Computed values

## 4H-silicon carbide (P6₃mc, #186), pair made of F replacing C and the Si vacancy, 4H host, defect with charge -1 and Cs point-group symmetry
r²SCAN results
⟨d(F–Si)⟩ over 2 Si neighbors of the defect F: 1.905 Å
net spin magnetic moment: 0 μ_B

## Si2N2O (Cmc21), F on O's site next to F on O's site, charge 0, C1 symmetry
HSE06 at r²SCAN's lattice results
average distance to 2 neighbouring Si atoms from the defect F whose closest Si is further away: 1.791 Å
d_min(F–Si) at the defect: 1.738 Å